Simulation summary

Compound & Symmetry & Theory & Formation energy [eV per atom] \\
\hline
Ga$_2$Al$_3$ & No. 166 & r²SCAN+SOC & 0.07 \\